Calculated properties

amorphous 3:2:1 indium-gallium-zinc oxide, O atom (bonded to 2 In and 1 Ga; 3.41 Å from the defect) at an O vacancy holding one H (charge -1; as H on metal; the missing O was bonded to 1 In, 2 Ga and 1 Zn; nearest metals Ga at 1.8 Å, Ga at 2.2 Å, In at 2.5 Å, Ga at 3.0 Å and Zn at 3.2 Å)
functional: r²SCAN
remark: such values missed their lab check; a learned potential made the glass; it may ionize in a larger cell; metals trap two of the electrons, and in HSE06 such forms are almost never as stable as charge +1; includes a lasting rearrangement of the glass
¹⁷O C_Q: 5.24 MHz
asymmetry η<sub>Q</sub> of the quadrupole coupling tensor: 0.54

amorphous 1:2:1 indium-gallium-zinc oxide, O atom (bonded to 1 In, 1 Ga and 1 Zn; 2.67 Å from the defect) at an O vacancy (charge 0; the missing O was bonded to 1 In and 2 Ga; nearest metals Ga at 1.6 Å, In at 1.9 Å, Ga at 2.4 Å, Zn at 2.8 Å and In at 3.6 Å)
functional: LAK on r²SCAN geometries
remark: such values missed their lab check; a learned potential made the glass
¹⁷O C_Q: 2.76 MHz

amorphous indium zinc oxide with an atomic In:Zn ratio of 2:1, O atom (bonded to 3 In and 1 Zn at 1.96 to 2.23 Å), quenched structure 5, no defects
functional: r²SCAN with semicore states
remark: such values missed their lab check; a learned potential made the glass
¹⁷O C_Q: 2.89 MHz

amorphous indium gallium oxide with an atomic In:Ga ratio of 2:1, O atom (bonded to 2 In and 1 Ga; to 4 In without the defect; 2.20 Å from the defect) at interstitial H (charge -1; as a hydroxyl; nearest metals In at 2.5 Å, Ga at 2.7 Å, In at 2.8 Å, In at 2.8 Å and Ga at 2.9 Å)
functional: HSE06 on r²SCAN geometries
remark: such values missed their lab check; a learned potential made the glass; it may ionize in a larger cell; metals trap two of the electrons, and in HSE06 such forms are almost never as stable as charge +1; includes a lasting rearrangement of the glass
¹⁷O C_Q: 3.81 MHz

amorphous 1:4:1 indium-gallium-zinc oxide, O atom (bonded to 3 Ga; 1.98 Å from the defect) at interstitial H (charge +1; as a hydroxyl; nearest metals Zn at 2.4 Å, Ga at 2.6 Å, In at 2.7 Å, Ga at 2.9 Å and Ga at 3.3 Å)
functional: r²SCAN
remark: such values missed their lab check; a learned potential made the glass
¹⁷O C_Q: 4.74 MHz
asymmetry η<sub>Q</sub> of the quadrupole coupling tensor: 0.10

amorphous In2O3, O atom (bonded to 4 In at 2.13 to 2.29 Å) (the higher in coupling of 2 such), defect-free, quenched sample 7
functional: LAK on r²SCAN geometries
remark: such values missed their lab check; a learned potential made the glass; the sign means little, as η is near 1
¹⁷O C_Q: 1.97 MHz

amorphous In-Zn oxide (In:Zn = 1:5), O atom (bonded to 3 In and 1 Zn; 3.24 Å from the defect) at interstitial H (charge +1; as a hydroxyl; nearest metals Zn at 2.4 Å, Zn at 2.4 Å, Zn at 2.6 Å, Zn at 2.6 Å and In at 2.7 Å)
functional: HSE06 on r²SCAN geometries
remark: such values missed their lab check; a learned potential made the glass
¹⁷O C_Q: 1.51 MHz

amorphous 5:1:6 indium-gallium-zinc oxide, O atom (bonded to 2 In and 2 Zn at 1.93 to 2.24 Å), quenched structure 5, no defects
functional: r²SCAN with semicore states
remark: such values missed their lab check; a learned potential made the glass
¹⁷O C_Q: 4.20 MHz

amorphous indium gallium oxide with an atomic In:Ga ratio of 1:1, O atom (bonded to 1 In and 2 Ga; to 2 In and 2 Ga without the defect; 2.55 Å from the defect) at an O vacancy holding one H (charge +1; as H on metal; the missing O was bonded to 3 In and 1 Ga; nearest metals In at 2.0 Å, In at 2.1 Å, Ga at 2.4 Å, In at 2.6 Å and In at 3.8 Å)
functional: r²SCAN
remark: such values missed their lab check; a learned potential made the glass
¹⁷O C_Q: -3.58 MHz
asymmetry η<sub>Q</sub> of the quadrupole coupling tensor: 0.68

low-density a-InGaZnO<sub>4</sub> (ρ = 4.75 g/cm³), O atom (bonded to 2 Ga and 1 Zn; to 1 In, 2 Ga and 1 Zn without the defect; 3.96 Å from the defect) at an O vacancy (charge +2; the missing O was bonded to 1 In and 3 Zn; nearest metals Zn at 2.0 Å, Zn at 2.5 Å, In at 2.5 Å, Zn at 2.9 Å and Zn at 3.2 Å)
functional: HSE06 on r²SCAN geometries
remark: such values missed their lab check; a learned potential made the glass
¹⁷O C_Q: 2.56 MHz

amorphous indium gallium oxide with an atomic In:Ga ratio of 1:2, O atom (bonded to 1 In and 2 Ga; 3.85 Å from the defect) at interstitial H (charge -1; as a hydroxyl; nearest metals Ga at 2.4 Å, In at 2.6 Å, Ga at 2.7 Å, Ga at 2.8 Å and Ga at 3.1 Å)
functional: LAK on r²SCAN geometries
remark: such values missed their lab check; a learned potential made the glass; metals trap two of the electrons, and in HSE06 such forms are almost never as stable as charge +1; includes a lasting rearrangement of the glass
¹⁷O C_Q: 4.83 MHz

amorphous indium gallium oxide with an atomic In:Ga ratio of 1:5, O atom (bonded to 1 In and 2 Ga; 2.84 Å from the defect) at an O vacancy holding two H (charge 0; as two H on metals; the missing O was bonded to 3 Ga; nearest metals Ga at 1.9 Å, Ga at 2.0 Å, Ga at 2.1 Å, Ga at 3.7 Å and Ga at 3.9 Å)
functional: HSE06 on r²SCAN geometries
remark: such values missed their lab check; a learned potential made the glass
¹⁷O C_Q: 5.58 MHz

amorphous In-Ga-Zn oxide (In:Ga:Zn = 2:1:2), O atom (neighbours Zn at 1.92 Å (which has 4 O), Zn at 2.00 Å (4 O), In at 2.09 Å (5 O), Zn at 2.50 Å (4 O); 3.13 Å from the defect) at interstitial H (charge -1; as H on metal; nearest metals Zn at 1.6 Å, Ga at 2.9 Å, In at 3.0 Å, Zn at 3.0 Å and In at 3.5 Å)
functional: r²SCAN
remark: such values missed their lab check; a learned potential made the glass; usually not the lowest form at this charge; the sign means little, as η is near 1
¹⁷O C_Q: -3.46 MHz
asymmetry η<sub>Q</sub> of the quadrupole coupling tensor: 0.91

amorphous indium zinc oxide with an atomic In:Zn ratio of 1:3, O atom (bonded to 4 Zn; 3.10 Å from the defect) at two interstitial H from a split H2 (charge 0; as one H on metal and a hydroxyl; the metals nearest to either H are Zn at 1.6 Å, Zn at 1.7 Å, Zn at 2.5 Å, Zn at 2.5 Å and In at 2.7 Å)
functional: HSE06 on r²SCAN geometries
remark: such values missed their lab check; a learned potential made the glass; includes a lasting rearrangement of the glass
¹⁷O C_Q: 1.78 MHz

amorphous indium zinc oxide with an atomic In:Zn ratio of 1:2, O atom (bonded to 3 In and 1 Zn; 3.93 Å from the defect) at an O vacancy (charge 0; the missing O was bonded to 4 Zn; nearest metals Zn at 1.6 Å, Zn at 1.7 Å, Zn at 1.8 Å, Zn at 2.4 Å and Zn at 3.4 Å)
functional: HSE06 on r²SCAN geometries
remark: such values missed their lab check; a learned potential made the glass
¹⁷O C_Q: -2.00 MHz

amorphous In-Zn oxide (In:Zn = 5:1), O atom (bonded to 4 In; 3.07 Å from the defect) at an O vacancy (charge 0; the missing O was bonded to 4 In; nearest metals In at 1.9 Å, In at 2.3 Å, In at 2.5 Å, In at 2.7 Å and Zn at 3.1 Å)
functional: r²SCAN
remark: such values missed their lab check; a learned potential made the glass; it may ionize in a larger cell
¹⁷O C_Q: 2.79 MHz
asymmetry η<sub>Q</sub> of the quadrupole coupling tensor: 0.75

amorphous gallium zinc oxide with an atomic Ga:Zn ratio of 2:1, O atom (bonded to 1 Ga and 2 Zn; 2.41 Å from the defect) at interstitial H (charge -1; as H on metal; nearest metals Zn at 1.6 Å, Zn at 1.7 Å, Zn at 2.8 Å, Ga at 3.0 Å and Zn at 3.1 Å)
functional: r²SCAN
remark: such values missed their lab check; a learned potential made the glass; usually not the lowest form at this charge
¹⁷O C_Q: 6.03 MHz
asymmetry η<sub>Q</sub> of the quadrupole coupling tensor: 0.68

amorphous gallium zinc oxide with an atomic Ga:Zn ratio of 5:1, O atom (bonded to 3 Ga; 1.92 Å from the defect) at interstitial H (charge -1; as a hydroxyl; nearest metals Ga at 2.5 Å, Ga at 2.5 Å, Ga at 2.5 Å, Zn at 2.6 Å and Ga at 3.2 Å)
functional: HSE06 on r²SCAN geometries
remark: such values missed their lab check; a learned potential made the glass; metals trap two of the electrons
¹⁷O C_Q: 3.80 MHz

amorphous 3:1:1 indium-gallium-zinc oxide, O atom (bonded to 1 In, 1 Ga and 2 Zn; to 1 In, 1 Ga and 1 Zn without the defect; 3.34 Å from the defect) at interstitial H (charge -1; as a hydroxyl; nearest metals Ga at 2.6 Å, Ga at 2.7 Å, In at 2.7 Å, In at 2.8 Å and In at 3.2 Å)
functional: HSE06 on r²SCAN geometries
remark: such values missed their lab check; a learned potential made the glass; metals trap two of the electrons, and in HSE06 such forms are almost never as stable as charge +1
¹⁷O C_Q: 3.74 MHz

amorphous In-Ga-Zn oxide (In:Ga:Zn = 2:1:3), O atom (bonded to 3 In and 1 Ga; 3.82 Å from the defect) at interstitial H (charge -1; as H on metal; nearest metals In at 1.8 Å, Ga at 1.9 Å, Zn at 2.5 Å, Zn at 3.2 Å and In at 3.3 Å)
functional: LAK on r²SCAN geometries
remark: such values missed their lab check; a learned potential made the glass; usually not the lowest form at this charge; includes a lasting rearrangement of the glass
¹⁷O C_Q: 2.55 MHz

amorphous In-Ga oxide (In:Ga = 3:1), O atom (bonded to 3 In and 1 Ga; 2.78 Å from the defect) at interstitial H (charge +1; as a hydroxyl; nearest metals Ga at 2.4 Å, In at 2.6 Å, In at 2.7 Å, In at 2.9 Å and In at 3.1 Å)
functional: r²SCAN
remark: such values missed their lab check; a learned potential made the glass
¹⁷O C_Q: -2.85 MHz
asymmetry η<sub>Q</sub> of the quadrupole coupling tensor: 0.48

amorphous gallium zinc oxide with an atomic Ga:Zn ratio of 1:5, O atom (bonded to 1 Ga and 3 Zn at 1.93 to 2.07 Å), quenched structure 3, no defects
functional: LAK on r²SCAN geometries
remark: such values missed their lab check; a learned potential made the glass
¹⁷O C_Q: -2.38 MHz

amorphous Ga2O3, O atom (bonded to 3 Ga at 1.83 to 1.89 Å) (the 3rd highest in coupling of 3 such), defect-free, quenched sample 6
functional: r²SCAN with semicore states
remark: such values missed their lab check; a learned potential made the glass
¹⁷O C_Q: 6.02 MHz

amorphous 2:1:1 indium-gallium-zinc oxide, O atom (bonded to 2 In and 1 Ga at 1.88 to 2.25 Å), quenched structure 8, no defects
functional: r²SCAN with semicore states
remark: such values missed their lab check; a learned potential made the glass
¹⁷O C_Q: 3.34 MHz